Calculated properties

With LAK on r2SCAN geometries, we obtain for an O atom (bonded to 1 In and 2 Ga; 2.71 Å from the defect) at interstitial H (charge -1; as a hydroxyl; nearest metals Ga at 2.2 Å, In at 2.5 Å, Zn at 2.6 Å, Ga at 2.7 Å and Ga at 2.8 Å) in amorphous InGaZnO$_4$ generated with a cooling rate of 3 K/ps (remark: such values missed their lab check; a learned potential made the glass; it may ionize in a larger cell; metals trap two of the electrons, and in HSE06 such forms are almost never as stable as charge +1; includes a lasting rearrangement of the glass) a nuclear quadrupole coupling constant C_Q of ¹⁷O of 5.80 MHz.